Simulation summary

A C–C defect pair (C(O)–C(O)) in monoclinic ZrO₂ (space group P2₁/c, No. 14) (charge +1, spin 1/2, on the O site with 3 Zr at a mean 2.09 Å and the O site with 3 Zr at a mean 2.09 Å, about C1 symmetry, nucleus: Zr with 6 O at 2.06 to 2.22 Å and 1 C at 2.38 Å, 2.38 Å from the atom with the most spin) was studied in HSE (remark: hardly checked against measurements for such a metal; the orbital term is left out, and may be large; the isotropic part lacks core polarization), where its b(⁹¹Zr) (axial hf coupling, A∥ = a + 2b) equals -2.61 MHz. W on Hf's site next to a vacancy of Zr in HfZrO4 (space group Pc) (polar orthorhombic phase, Hf and Zr in alternate (001) planes, charge -3, spin 1/2, about C1 symmetry, nucleus: Zr with 7 O at 2.04 to 2.25 Å, 3.47 Å from the atom with the most spin) was studied in HSE (remark: hardly checked against measurements for such a metal; the isotropic part lacks core polarization), where its b(⁹¹Zr) (axial hf coupling, A∥ = a + 2b) equals -0.69 MHz.